First-principles data

[ωB97M-V//PBE0-D3(BJ)] gas-phase reaction SeCl(NHtBu) → SeCl + NHtBu (remark: not checked against measurements): reaction enthalpy for bond cleavage at 298 K = 246.2 kJ/mol, Gibbs free energy of reaction at 298 K and 1 bar = 196 kJ/mol, Gibbs free energy of reaction at 500 K and 1 bar = 161 kJ/mol, Gibbs free energy of reaction at 700 K and 1 bar = 125 kJ/mol